Si(100)-(2×1) with H-Si-Si-H surface dimers (one H per dimer atom), reaction Mo(cht)(CO)3 → Mo(cht)(CO)2* + CO (Mo(cht)(CO)3 = tricarbonyl(cycloheptatriene)molybdenum), 1.18 nm² supercell, gas pressure 10 Pa by transition-state theory on r²SCAN+rVV10 (remark: this method missed its lab check on sticking probabilities; with estimated vibrations) -> Arrhenius activation energy of the reaction from the adsorbed state at 250 °C 1.57 eV, log10(ν / s⁻¹) of the reaction out of the adsorbed state at 250 °C 13.0, log10 of the surface reaction rate constant relative to the adsorbed state, k in s⁻¹, T = 250 °C -2.1, log10 kr (reverse reaction, kr in s⁻¹) at 250 °C 7.1, log10 of the reaction probability per impingement at T = 250 °C -15.6
additional H atom in a-TiN, mean over cells, at the highest saddle of the easiest endless path by r2SCAN (remark: a learned potential made the glass) -> distance from H to the nearest host atom 1.35 Å, coordination number of H 5